amorphous Ga-Zn mixed oxide with a molar Ga-to-Zn ratio of 1:2, Zn atom (with a share of the trapped electrons; neighbours O at 1.94, 1.99 and 2.11 Å; nearest metal Ga at 2.40 Å; 1.74 Å from the defect) at an O vacancy with one H 3.8 Å away (charge -1; as H on metal; the missing O was bonded to 2 Ga and 1 Zn; the metals nearest to the vacant site are Zn at 1.7 Å, Ga at 1.8 Å, Zn at 2.1 Å, Zn at 2.4 Å and Zn at 2.8 Å) | DFT (r2SCAN) (remark: not checked against measurements; a learned potential made the glass; metals trap two of the electrons, and in HSE06 such forms are almost never as stable as charge +1; without the cell's charged background, about 0.2 eV higher per unit of positive charge; with the core hole its sign may differ) | initial-state chemical shift of the Zn 1s binding energy from its mean in the defect-free film 0.47 eV | initial-state Zn 1s core-level binding energy shift relative to the same atom in the defect-free structure 0.26 eV